First-principles data

r2SCAN meta-GGA predicts that Sc2HfNbN4 (space group P2/m) has a reflectance (450 nm) of 22 %, a reflectance (550 nm) of 67 %, a reflectance (633 nm) of 76 % and a reflectance (650 nm) of 77 %.
r2SCAN meta-GGA predicts that La2Pt4Sn3Sb (space group P-4m2) has a reflectance (450 nm) of 39 %, a reflectance (550 nm) of 50 %, a reflectance (633 nm) of 55 % and a reflectance (650 nm) of 55 %.
r2SCAN meta-GGA predicts that EuYRh2B2N2 (space group P4mm) has a reflectance (450 nm) of 37 %, a reflectance (550 nm) of 44 %, a reflectance (633 nm) of 42 % and a reflectance (650 nm) of 43 %.
r2SCAN meta-GGA gives ZnSn (space group P63/mmc) a reflectance (450 nm) of 81 %, a reflectance (550 nm) of 73 %, a reflectance (633 nm) of 82 % and a reflectance (650 nm) of 83 %.
r2SCAN meta-GGA gives Hf4AuAlN2 (space group P-6m2) a reflectance (450 nm) of 50 %, a reflectance (550 nm) of 48 %, a reflectance (633 nm) of 54 % and a reflectance (650 nm) of 56 %.
r2SCAN meta-GGA gives BaYGa2 (space group P4/mmm) a reflectance (450 nm) of 54 %, a reflectance (550 nm) of 60 %, a reflectance (633 nm) of 59 % and a reflectance (650 nm) of 58 %.
r2SCAN meta-GGA predicts that Ni2PdS4 (space group Fd-3m) has a reflectance (450 nm) of 41 %, a reflectance (550 nm) of 56 %, a reflectance (633 nm) of 59 % and a reflectance (650 nm) of 60 %.
r2SCAN meta-GGA gives Mg2Ir3PdSi4 (space group P-4m2) a reflectance (450 nm) of 58 %, a reflectance (550 nm) of 56 %, a reflectance (633 nm) of 59 % and a reflectance (650 nm) of 60 %.
r2SCAN meta-GGA predicts that LaHg2Cd (space group Fm-3m) has a reflectance (450 nm) of 47 %, a reflectance (550 nm) of 53 %, a reflectance (633 nm) of 69 % and a reflectance (650 nm) of 72 %.
r2SCAN meta-GGA gives Nd3Ag4Sn4 (space group Immm) a reflectance (450 nm) of 51 %, a reflectance (550 nm) of 48 %, a reflectance (633 nm) of 47 % and a reflectance (650 nm) of 47 %.
r²SCAN+rVV10 gives AgIn3As2Te2 (space group P-4m2) a reflectance (450 nm) of 34 %, a reflectance (550 nm) of 37 %, a reflectance (633 nm) of 35 % and a reflectance (650 nm) of 35 %.
r2SCAN meta-GGA gives La3Al4Sn2 (space group C2/m) a reflectance (450 nm) of 46 %, a reflectance (550 nm) of 46 %, a reflectance (633 nm) of 51 % and a reflectance (650 nm) of 52 %.
r2SCAN meta-GGA gives RhPdGe (space group F-43m) a reflectance (450 nm) of 44 %, a reflectance (550 nm) of 52 %, a reflectance (633 nm) of 56 % and a reflectance (650 nm) of 56 %.
r2SCAN meta-GGA gives ScZrPd (space group P4mm) a reflectance (450 nm) of 47 %, a reflectance (550 nm) of 59 %, a reflectance (633 nm) of 61 % and a reflectance (650 nm) of 62 %.
r2SCAN meta-GGA predicts that LaCo4 (space group I4/mmm) has a reflectance (450 nm) of 54 %, a reflectance (550 nm) of 55 %, a reflectance (633 nm) of 55 % and a reflectance (650 nm) of 55 %.
r²SCAN+rVV10 predicts that CdZnAsBr (space group R3m) has a reflectance (450 nm) of 26 %, a reflectance (550 nm) of 26 %, a reflectance (633 nm) of 27 % and a reflectance (650 nm) of 26 %.